Simulation summary

Crystal & Case & Theory & Remark & Result \\
\hline
tetragonal polymorph of Hf0.5Zr0.5O2 (P42/nmc) with titanium replacing 9.38% of the host cations & unstressed, disorder represented by a single Zr15Hf14Ti3O64 quasirandom cell & HSE06 & the same calculation in r2SCAN+rVV10 missed its lab check; the tetragonal cell is distorted, and is tetragonal only on average & tr(ε^S)/3 (static, relative) 52.7; ε_min^S (static, smallest principal value) 18.3; median principal value of the static relative permittivity tensor, constant strain 31.0; maximum principal value of the clamped static dielectric tensor (constant strain) 108.9 \\
Mn adatom on free-standing 1H-WS2 monolayer with a WS_6 vacancy, one W removed with all six nearest S & adsorption configuration, supercell of 74 atoms excluding the adatom & HSE06+rVV10 on r2SCAN+rVV10 geometries & - & E_HOMO − E_vac (atom side) -5.91 eV; E_LUMO − E_vac (atom side) -5.48 eV \\
La-substituted Ga0.75Sc0.25N in the rocksalt structure (La cation-site fraction 4.17%) & unstressed, disorder represented by a single Ga34Sc12La2N48 quasirandom cell & r2SCAN+rVV10 & - & effective coordination number of Ga 4.3; mean bond length of gallium atoms 2.028 Å; effective coordination number of Sc 5.6; mean bond length of scandium atoms 2.219 Å; effective coordination number of La 6.5; mean bond length of lanthanum atoms 2.514 Å \\
amorphous SiO2 surface model (OH coverage = 4.1 nm⁻²) & band of the torsion of OH bonded to Si (one mode per cell) at the reacting site before the step O-H* + O-Hf(C5H5)(NMe2)2* → (O)2Hf(C5H5)(NMe2)* + HNMe2 (earlier: HfCp(NMe2)3 binds at O-H and loses NMe2 as HNMe2), lateral cell size 1.5 nm² & PBEsol & such values missed their lab check in r2SCAN+rVV10; one small patch, and a learned potential made the glass & harmonic vibrational frequency 921 cm⁻¹ \\
Lu-substituted Ga0.75Sc0.25N in the rocksalt structure (Lu cation-site fraction 8.33%) & unstressed, disorder represented by a single Ga32Sc12Lu4N48 quasirandom cell & r2SCAN+rVV10 & - & effective coordination number of Ga 5.9; mean bond length of gallium atoms 2.139 Å; effective coordination number of Sc 5.9; mean bond length of scandium atoms 2.201 Å; effective coordination number of Lu 5.9; mean bond length of lutetium atoms 2.252 Å \\
reaction Ni(CH2CHCH2)(Cp)* → Ni(cyclo[CCHCHCHCH])(CH2CHCH2)* + H* on Al/Ni-terminated NiAl(110) precovered with 3.2 I per nm² & simulation cell of 0.94 nm² in the surface plane & rev-vdW-DF2 & this method missed its lab check on clean surfaces' barriers; the layer rearranges into a higher form than its reference, and a lower one may exist & Ea of the reverse step, with the products adsorbed apart as the reference 1.41 eV \\
adsorbed cyclo[C(CH3)CH2CH2CHCH] on the Si-terminated PtSi(011) surface (axes b < a < c) & - & r2SCAN+rVV10//rev-vdW-DF2 & the same calculation in rev-vdW-DF2 missed its lab check & formation energy referenced to gas-phase CH4 and H2 4.41 eV \\
nitrided SiO2/4H-SiC (polar faces) & O atom (bonded to 3 Si at 1.75 to 1.83 Å; 4.5 Å from the defect's centre; 3.3 Å into the amorphous SiO2 from the interface at the Si face (0001) of 4H-SiC) at an O vacancy (charge +2; 5.4 Å into the amorphous SiO2 from the interface at the Si face (0001) of 4H-SiC) in a stack & HSE06 & one small model of the interface; atoms move off their sites & ground-state O partial charge from intrinsic atomic orbitals -0.82 e \\